Computed values

hafnium ditelluride (HfTe2), two-dimensional (2D) nanosheet | DFT (PBE) | vacuum work function 4.75 eV
NbMo2S3Se3, two-dimensional (2D) nanosheet, under an in-plane biaxial strain of +2% | DFT (PBE) (remark: doubtful) | vacuum work function 5.50 eV
VPBr, two-dimensional (2D) nanosheet | DFT (PBE) (remark: doubtful) | vacuum work function 3.93 eV
HfSnS2Se2, two-dimensional (2D) nanosheet, uniaxial strain of -2% in the sheet plane, transverse to the shortest primitive vector | RPBE (remark: doubtful) | vacuum work function 5.95 eV
WV2S6, sheet | revPBE (remark: doubtful) | vacuum work function 5.84 eV
Mn2SeTe, sheet | HSEsol (remark: doubtful: this k-mesh is coarse for a metal) | vacuum work function 4.81 eV
silicon (Si), two-dimensional (2D) nanosheet | DFT (PBE) | vacuum work function 4.75 eV
In4SSe3Te2, two-dimensional (2D) nanosheet | DFT (PBEsol) | vacuum work function 5.43 eV